Simulation summary

TaSn3SSe7 (P3m1) by SCAN+rVV10 => mean atomic volume 24.9 A^3/atom
RbScTe2 (P63/mmc) by mTASK => average electron effective mass 0.72 m_0
Sb2InSn (Cmmm) by RPA@r²SCAN (remark: doubtful: it includes the strain energy of another functional's geometry) => E_f 0.00 eV atom⁻¹
In2Al3As4Bi (I-4m2) by HSE => mean atomic volume 26.7 A^3/atom
CuTlBrI (P3m1, No. 156) by PET-OMat-S (machine-learned potential) => C11 27.34 GPa, C12 14.12 GPa, C13 10.31 GPa, C33 31.49 GPa, C44 -6.28 GPa
Ca4Ga3Ge (Pmm2) by SevenNet-0 (machine-learned potential) => frequency of the lowest Γ-point optical mode (negative values denote imaginary frequencies) 49.25 cm⁻¹
Pd2LaCaAs2 (P-3m1, No. 164), -0.75% biaxial strain in the (0001) plane by r²SCAN => strain along the (0001) plane normal 0.543 %
Sn3Cu2AuPd6 (Pmmm, No. 47), -0.75% biaxial strain in the (010) plane by r²SCAN => mean atomic volume 15.8 A^3/atom
InNbO4 (P-1) by HSE => E_f -2.26 eV atom⁻¹
SnPSe (Pnna, No. 52), -3% biaxial strain in the (001) plane by HSE => calculated min. direct gap 2.375 eV
ordered Zr0.5Ti1.5CoNiGe2 (Pm, No. 6), at 4.5 GPa by GGA-PBEsol => density of states within about 0.4 eV of the Fermi energy 0.728 states/eV per atom
C15 CaPt2 (Fd-3m) by MACE-MPA-0 (machine-learned potential) (remark: without LO-TO splitting) => top zone-centre optical mode 202 cm⁻¹
Ni4Zr3Sb2As2 (I-42m, No. 121) by MACE-MPA-0 (machine-learned potential) => C44 50.22 GPa, isotropic Poisson ratio (VRH) 0.304, polycrystalline longitudinal sound velocity 5.182 km/s, isotropic aggregate V_S 2.750 km/s, Debye temperature (elastic) 343.6 K
CrHf5 (Cmmm, No. 65), on the lattice of Ti5Cr by GGA-PBEsol => calculated E_gap 0.00 eV
WV2CrN4 (P-6m2, No. 187) by PET-OMat-S (machine-learned potential) => E_f -0.84 eV atom⁻¹
MgCd5Se4Te2 (P3m1, No. 156), +1.6% uniaxial strain along [11-20] by HSE => calculated min. direct gap 1.026 eV, strain energy E_s 0.967 meV atom⁻¹, uniaxial tensile stress (negative in compression) 0.685 GPa